First-principles data

Calculations on the reaction C6H4N3* + H* → benzotriazole at a full inhibitor layer of benzotriazole (bound by benzotriazole + NH2* → C6H4N3* + NH3; 3.4 per nm²) on a-Si3N4 with an areal density of 4.3 per nm² for NH2 and 4.3 per nm² for NH (1.16 nm² surface unit cell) with rev-vdW-DF2//r²SCAN+rVV10 (remark: r2SCAN+rVV10 missed its lab check on layers' densities and losses; its edge-sharing tetrahedra may be unusually reactive; one patch of a glass that a learned potential made; the slab has a lower form) yield a ΔE_r (products adsorbed on the surface) of 3.06 eV, an energy change of reaction, with the gaseous product released from the surface of 3.48 eV and a by-product desorption energy of 0.42 eV.
With HSE06, we obtain for manganese incorporated on the hafnium sublattice (MnHf) in monoclinic HfO2 (charge +2, spin 5/2, about C1 symmetry, nucleus: O with 1 Mn at 1.88 Å and 3 Hf at 2.18 to 2.31 Å, 1.88 Å from the atom with the most spin) a N_p↑ − N_p↓ in the atom's PAW sphere of -0.032 electrons.
Calculations on the gas-phase reaction MoO2Br → MoO2 + Br with a collision-limit estimate on r²SCAN-D4//PBE0-D3(BJ) with Lindemann falloff (remark: not checked against measurements) yield a decadic logarithm of the maximum rate coefficient in s⁻¹ at 300 °C in 100 Pa of N2 of -22.4.
With rev-vdW-DF2, we obtain for an adlayer of SiCl on Si-terminated TaSi2(10-12) (1.53 nm² cell) (remark: the surface itself rearranges) a φ (coverage 11.1 nm⁻²) of 5.41 eV and an average Bader charge per adsorbate at a coverage of 11.1 nm⁻² of -0.12 e.
With rev-vdW-DF2//r²SCAN+rVV10, we obtain for the reaction Al* + 3 F* + HI(g) → Al vacancy + AlF2I(g) + HF(g) at a top Al atom (originally bonded to 4 F and 2 O) on amorphous AlOF (in a rebuilt form of the surface, 1.39 nm² cell) (remark: r2SCAN+rVV10 missed its lab check on which materials etch; one site of one small amorphous model) an overall reaction energy per atom removed of 5.02 eV.
With r²SCAN, we obtain for the Sn impurity in a Σ3(110) twist boundary of BCC Mo (substitutional at Mo site, 1.19 solute atoms/nm²) a minimum Sn-Mo distance of 2.75 Å, a QTAIM (Bader) atomic charge of the Sn solute of -0.23 e and an additional expansion perpendicular to the boundary plane vs. the clean boundary of 0.03 Å.
Calculations on vanadium and nitrogen co-doped monoclinic HfO2 (P21/c) with cation-site and anion-site dopant fractions of 6.25% and 3.12% respectively (stress-free, Hf30V2O62N2 SQS supercell, one configuration) with HSE06 (remark: not checked against measurements) yield a mean high-frequency relative permittivity of 4.41.
Calculations on a C atom (bonded to O and 3 C) of intact adsorbed tBuOH on amorphous Al2O3 surface with OH at an areal density of 7.2 nm⁻² (θ = 0.90 nm⁻²) with r²SCAN on r²SCAN+rVV10 geometries (remark: one small patch, and a learned potential made the glass; the surface is metastable, as it has a lower form) yield a Bader effective charge of carbon in the ground state of 0.46 e, an atoms-in-molecules (AIM) charge on C with the core vacancy present and its charge counted of -0.59 e and a number of electrons gained by the adsorbate on core-hole formation from Bader analysis, which overestimates the charge transfer of 0.09.
Calculations on Sb2Ti (space group I4/mcm, #140) (crystal structure from r2SCAN) with PBEsol + Boltzmann transport with a constant mean free path (remark: the same calculation in r2SCAN missed its lab check) yield an ordinary R_H at 295 K (H ∥ a, low-field limit, negative if electron-like) of -60.0 ×10⁻¹⁰ m³/C, a low-field ordinary R_H (295 K, H ∥ c) of 21.0 ×10⁻¹⁰ m³/C and a directional mean of the ordinary Hall coefficient for ω_cτ ≪ 1 at 295 K (R_H < 0 for electrons) of -33.0 ×10⁻¹⁰ m³/C.
Calculations on the gas-phase reaction Cd(OH)2 → Cd(OH) + OH with a collision-limit estimate on PBE0-D3(BJ) (remark: not checked against measurements) yield an upper bound on log10(k∞/s⁻¹) at 200 °C of -18.6, an upper bound on log10(k∞/s⁻¹) at 300 °C of -12.3 and an upper bound on log10(k∞/s⁻¹) at 400 °C of -7.9.
Calculations on CH2CHCC(ads) on IrAl(110) with Al/Ir termination with RPBE//rev-vdW-DF2 (remark: the same calculation in rev-vdW-DF2 missed its lab check) yield a ΔE_form (ref. CH4(g) and H2(g)) of 6.47 eV.
With ωB97M(2)//PBE0-D3(BJ), we obtain for the gas-phase reaction GaCl2(NHiPr) → GaHCl2 + HN=CMe2 (remark: not checked against measurements) a Δ‡H at 298 K (one step) of 148.0 kJ mol⁻¹.
Calculations on the aqueous reaction H2SO4 + Sn(OH)2(CH3)(OSn(OH)2(CH3)) → Sn(OH)3(CH3) + Sn(OH)2(CH3)(OS(O)2(OH)) (in pure water, 1 M undissociated molecules, continuum solvation only) with ωB97M-V/C-PCM//B3LYP-D4 (remark: checked against only a few measurements) yield a free energy of reaction ΔG_r (T = 25 °C) of -13.7 kJ mol⁻¹.
Calculations on an O atom (bonded to 3 In; 3.79 Å from the defect) at an O vacancy (charge 0; the missing O was bonded to 3 In; nearest metals In at 1.7 Å, In at 2.0 Å, In at 2.6 Å, In at 3.8 Å and In at 3.8 Å) in amorphous In2O3 with HSE06 on r²SCAN geometries (remark: such values missed their lab check; a learned potential made the glass; it may ionize in a larger cell) yield a ¹⁷O C_Q of 3.92 MHz.
With PBE0-D3(BJ)/SMD//B3LYP-D4, we obtain for the aqueous reaction HCl + In(OH)2(PH2)(H2O) → PH3 + InCl(OH)2(H2O) (undissociated molecules at 1 mol/L in pure water, no explicit solvent) (remark: checked against only a few measurements) a free energy of reaction ΔG_r (T = 25 °C) of -60.0 kJ mol⁻¹.
With rev-vdW-DF2, we obtain for Ti(C2H5)F3 adspecies on the Al termination of Al3Ti(110) a d_C–C of the adsorbed species of 1.54 Å and a largest Ti-F bond length inside the adsorbate of 2.02 Å.
With r²SCAN, we obtain for carbon incorporated on the oxygen sublattice (CO) in tetragonal rutile O2Sn (most stable geometry for each charge state) (remark: not checked against measurements) a (-/2+) CTL above the VBM of 1.52 eV, a pressure coefficient of the (+2/-1) transition level relative to the valence band maximum of 5 meV/GPa and a pressure coefficient of E_C − ε(+2/-1) of 49 meV/GPa.
With r²SCAN+rVV10, we obtain for initially bare Si0.5Ge0.5(100), with buckled dimers (p(2×2)), after adsorbing 13.1 Br per nm² (surface unit cell of 1.23 nm²) (remark: a rebuilt layer, which a real surface needn't reach; from a provisional projection; one random arrangement of the alloy) an average ICOHP of uncleaved germanium–silicon back bonds before the surface is modified (raised surface Ge with 1 added Br attached) of -5.12 eV and an ICOHP_avg of retained Ge–Si back bonds following the modification step (lifted surface Ge coordinated by 1 introduced Br) of -5.12 eV.
Calculations on silver incorporated on the tantalum sublattice (AgTa) in B-O5Ta2 with HSE06 (remark: a further charge may be stable) yield a lowest charge state that is stable of -4 e.
Calculations on titanium incorporated on the aluminum sublattice (TiAl) in 2H-AlN (charge state +1, free-carrier scattering neglected, defect concentration 1 × 10²⁰ cm⁻³, directionally averaged) with r²SCAN + T-matrix and Boltzmann transport (remark: this method missed its lab check on dopants that give free carriers) yield a lattice thermal conductivity at room temperature with defect scattering from the mass difference only of 259 W/(m·K).
With r²SCAN+rVV10, we obtain for polar orthorhombic (Pca21) ZrO2 with Ti on 6.25% of the cation sites ((111) film at -1% biaxial strain, one quasi-random Zr30Ti2O64 cell, single domain, axis 1 the long one and 3 along the polarization as counted from fluorite) (remark: not checked against measurements) an elastic stiffness coefficient c44 (Voigt notation) of 87 GPa, an elastic stiffness coefficient c55 (Voigt notation) of 90 GPa and an elastic stiffness coefficient c66 (Voigt notation) of 129 GPa.
Calculations on the elementary step Ti(NH3)Br4* → Ti(NH2)Br4* + H* at the N/Ti-terminated (100) surface of TiN with rev-vdW-DF2 (remark: this method puts whole depositions too far uphill) yield a reaction energy E_rxn, non-interacting separate adsorbates of 0.85 eV.
Calculations on SrHfO3 (perovskite, 8 f.u.) with Sc-for-Hf substitution (×1) and interstitial H (×1) (most favorable arrangement found, cell and ions relaxed, space group P1, referred to pseudo-cubic axes a ≤ b ≤ c) with PBEsol on r²SCAN+rVV10 geometries (remark: not checked against measurements) yield a mean Born dynamical charge of hydrogen in the a direction of 0.81 e, a bb component of the Born effective charge tensor averaged over H sites of 0.30 e and a mean Born effective charge Z*_cc of H of 0.77 e.
Calculations on the (111) ISF in Ge (space group Fd-3m, #227) (hole concentration 2×10²⁰ cm⁻³) with HSE06 on r²SCAN geometries (remark: not checked against measurements) yield a fault energy per unit area of 66.1 mJ/m².
With transition-state theory on ωB97M(2)//PBE0-D3(BJ), we obtain for the gas-phase reaction Sr(C5Me5)2 + HF → Sr(C5Me5)F + C5Me5H (remark: not checked against measurements; the saddle lies below the separated products; the reactants first form a complex; the barrier from the reactants' complex may be much higher) a log10 of the rate per molecule in s⁻¹ at a co-reactant partial pressure of 100 Pa and 400 °C of 6.4.
Calculations on a free-standing (010) film of 3 cation layers cut from polar orthorhombic (Pca21) Hf0.5Zr0.5O2 (polar axis c, Hf and Zr in alternate planes, bare) with r²SCAN+rVV10 (remark: not checked against measurements; it may have no barrier to the lower form; only metastable) yield an average net cation charge from Bader analysis in cation layer 1, counted from the termination with the higher vacuum level of 2.57 e, an average net cation charge from Bader analysis in cation layer 2, counted from the termination with the higher vacuum level of 2.65 e and an average net cation charge from Bader analysis in cation layer 3, counted from the termination with the higher vacuum level of 2.57 e.
With DD-RSH-CAM, we obtain for silicon incorporated on the oxygen sublattice (SiO) in polar orthorhombic O2Zr (at the 4a Wyckoff position with 3 Zr + 1 O neighbours, average distance 2.23 Å) a minimum Si–Zr interatomic distance in charge state -2 of 2.43 Å and a Si displacement from the ideal lattice site, charge state -2 of 0.85 Å.
With PBEsol, we obtain for tetragonal (P42/nmc) HfO2 with Ce on 6.25% of the cation sites (clamped to the polar phase's (001) plane at -3% biaxial strain, in its own lowest orientation, one quasi-random Hf30Ce2O64 cell) (remark: the same calculation in r2SCAN+rVV10 missed its lab check; functionals disagree widely) a ⟨ε^S⟩, static relative permittivity of 52.8, an out-of-plane static k value at fixed strain (4-fold axis perpendicular to the film plane) of 18.9, a smallest principal static relative permittivity, strain-clamped of 18.9, an intermediate principal clamped static permittivity ε^S of 57.9 and a highest principal component of the static clamped-strain permittivity of 81.5.
Calculations on gaseous ZnMe(iBu) (name: isobutyl(methyl)zinc) with binary-encounter-Bethe (BEB) theory on Hartree-Fock orbitals with an ωB97M-V threshold (remark: not checked against measurements) yield a Maxwellian EII rate coefficient at kT_e = 2 eV of 3.9e-16 m³/s, a Maxwellian EII rate coefficient at kT_e = 3 eV of 3.1e-15 m³/s, a Maxwellian EII rate coefficient at kT_e = 5 eV of 2.1e-14 m³/s and a Maxwellian EII rate coefficient at kT_e = 10 eV of 1.1e-13 m³/s.
With r²SCAN-D4//ωB97X-D3(BJ), we obtain for the gas-phase dissociative electron attachment e⁻ + VOBr3 → VOBr2⁻ + Br (remark: not checked against measurements) a thermochemical onset at 0 K of 0.40 eV.
Calculations on AuGeLi2 (space group F-43m, #216) (crystal structure from r2SCAN) with PBEsol + Boltzmann transport with a constant relaxation time (remark: the same calculation in r2SCAN missed its lab check on Hall coefficients for a constant mean free path) yield an ordinary R_H at 295 K (low-field limit, negative if electron-like) of 1.90 ×10⁻¹⁰ m³/C.
With r²SCAN-D4//ωB97X-D3(BJ), we obtain for the reactant complex of the gas-phase reaction MoO2Br2 + B(OH)(OSiH3)2 → MoO2(OB(OSiH3)2)Br + HBr (singlet; second reactant: a molecular model of boron's hydroxyl; surface modeled: silica) (remark: not checked against measurements) a relative enthalpy at 298 K (vs. separated reactants) of -24.2 kJ mol⁻¹.